We ran SOGGA on the Ti-Ta-Ni compound Ti$_2$TaNi (P4/mmm, #123) (remark: doubtful: it relaxed to a cell whose proportions differ from the given one's by over 8%) and found that its calculated band gap is 0.00 eV.
We ran HSE06 hybrid DFT on a neutral copper vacancy defect in strontium copper indium selenide (SrCuInSe$_3$) (P2$_1$/m, #11) (24-atom cell) and found that its calculated widest gap near the Fermi level is 1.076 eV and its calculated gap between filled and empty levels is 0.000 eV.
We ran DFT (PBEsol) on francium cesium niobium oxide (FrCs$_2$NbO$_4$) (I-42m, #121) and found that its volume is 25.5 Å³/atom.
When a (11-20)-oriented surface of YAlCO (P6$_3$mc, #186) (3.4 Å film) is calculated with r²SCAN+D3(BJ), the calculated band gap is 1.80 eV.